First-principles data

compound	space group	system	theory	remark	V/N [Å³/atom]
MnPt3Ni4	P4/mmm	+0.5% biaxial strain in the (001) plane	r2SCAN	not the ground state; doubtful	13.0